DFT results

Within r2SCAN, tetragonal Hf₄Ru₅Al in P4/mmm is found to have a N(EF) including spin-orbit coupling of 0.19 per eV per atom and a cohesive energy with SOC of 6.67 eV atom⁻¹.